DFT results

- reaction Si(CH3)2(OC(CF3)(CHC(CF3)(O)))* → hfac* + Si(CH3)2* on Cu(111), hfac: hexafluoroacetylacetonate: r2SCAN+rVV10//rev-vdW-DF2 (remark: not checked against measurements) surface reaction energy ΔE, each adsorbate in its own cell 0.77 eV
- α-cristobalite SiO2(101) with 4.9 single silanols per nm², C atom (in C10H28GeO2SbSi2; bonded to 3 H and Si; one of 6 alike) of the adsorbed product of the step O-Ge(OEt)3* + Sb(SiMe3)3 → O-Ge(OEt)2(Sb(SiMe3)2)* + SiMe3(OEt) (earlier: Ge(OEt)4 binds at O-H and loses OEt as EtOH), coverage 0.61 per nm²: r2SCAN ΔSCF on r2SCAN+rVV10 geometries (remark: its lab check passed, but had no case like this; the product may have lower forms; less sure, as electrons probably drifted into a level that the hole pulls down) C 1s BE (vs. E_vac of the adsorbate-free surface, one-point calibration to experiment) 289.67 eV